DFT (r2SCAN) gives FeNbTi₃ [#12] (pressurized to 2 GPa) a longest Fe bond length in the first coordination shell of 2.600 Å and a volumetric change of -1.307 %.

EAM (force field) gives Au6Cu5 [Immm] (remark: without LO-TO splitting) a highest Γ-point phonon frequency of 209 1/cm.

DFT (r2SCAN) gives Ba₂GaO₆W [#225] an atomic volume of 13 Å3/atom.

SevenNet-0 (machine-learned potential) predicts that BaNbP2O8 [P-3m1] has a K0 of 64 GPa.

DFT (r2SCAN) gives MgS₂Zn [#26] (under uniaxial strain of -3.6% in the [010] direction) an electron effective mass of 0.25 mₑ.

hybrid DFT (HSE06) gives chalcopyrite AlCuSe₂ (under biaxial strain of -1.5% in the (100) plane) an electron effective mass of 0.16 mₑ.

DFT (r2SCAN) predicts that MgO₅Zn₄ [#71] (under biaxial strain of +2% in the (001) plane) (remark: doubtful) has a harmonic mean of the directional hole effective masses of 0.894 mₑ.

PET-OMat-S (machine-learned potential) predicts that CsKSb₂Zn₂ [#164] has a lowest Γ-point phonon frequency excluding acoustic modes (imaginary reported as negative) of 34.02 1/cm.

hybrid DFT (HSE06) gives MnO₆SrTe [#149] a computed band gap Eg of 4.0 eV.

hybrid DFT (HSE06) gives Hf3SnS5Se3 [P3m1] a computed Eg^dir of 1.747 eV.

DFT (PBEsol) predicts that Mg₂PbTe₄Zn [#6] has a median photon energy hν for optical transitions of 3.725 eV.

r2SCAN+rVV10 gives In₂MgS₄ [#166] a formation energy per atom of -1.1 eV atom⁻¹.

PBEsol+DMFT predicts that NiCo5Ge3 [P63/mcm] (at 4 GPa) has a largest local d moment surviving at long times in the paramagnet of 0.347 μB, a largest equal-time local magnetic moment of any d shell of 1.447 μB and a mass enhancement factor of 1.581.

MS2 predicts that MoN₂W [#166] has a computed band gap Eg of 0.0 eV.

rMS-RPBEl gives MoO₆Sc₂ [#121] a formation energy per atom of -2.7 eV atom⁻¹.

DFT (PBEsol) predicts that AlLaO₃ [#74] has a θD from elastic constants of 545.1 K.

DFT (r2SCAN) predicts that Cl₆CuKMn [#149] (remark: doubtful) has a net magnetic moment μ of 0.6 μB per atom.

PBEsol0 predicts that HfS₃Se₃Sn₂ [#146] has a computed band gap Eg of 1.8 eV.

DFT (r2SCAN) predicts that Co₅Cu [#65] has a longest Co bond length in the first coordination shell of 2.555 Å.

MACE-MPA-0 (machine-learned potential) predicts that Cl₂Cu₅PS₄ [#38] (remark: without LO-TO splitting) has a highest Γ-point phonon frequency of 446 1/cm.

PET-OMat-S (machine-learned potential) gives Mo3Au [Pm-3n] a GH of 49.98 GPa, a Young's modulus (Voigt–Reuss–Hill average) of 139.9 GPa, an elastic constant C11 of 382.6 GPa, an elastic constant C12 of 156.3 GPa, an elastic constant C44 of 26.84 GPa and a VRH Poisson's ratio of 0.399.

DFT (LDA) predicts that Cl₆Cs₂InLi [#225] (remark: doubtful) has a harmonic mean of the directional hole effective masses of 1.375 mₑ.

DFT (r2SCAN) gives WPt5Pd2 [Fmmm] a computed band gap Eg of 0.0 eV.

PET-OMat-S (machine-learned potential) predicts that AgCoLa₂ [#11] (remark: doubtful: it relaxed to a cell whose proportions differ from the given one's by over 8%) has an atomic volume of 26 Å3/atom.